Computed values

GeInLa3 in Fmmm; LAK; calculated VBM–CBM gap 0.00 eV
CGe3Si4 in P3m1, (11-20)-oriented surface, t_film = 7.4 Å; MACE-MPA-0 (machine-learned potential); surface energy σ 0.61 J/m^2
RbAu2PSe4 in I222, (010) surface, 4.0 Å film; HISS (remark: doubtful: it includes the strain energy of another functional's geometry); surface energy σ 0.08 J/m^2
Ba5Sb4 in P21/c, Bi substituting for Sb (7-fold site), 1 in 16; r2SCAN; lattice constant a 10.07 Å; cell parameter along the b axis 9.170 Å; lattice parameter c 9.125 Å; ⟨d_NN⟩ (dopant site, 7-fold coordination) 3.564 Å; change in average atomic volume 0.303 %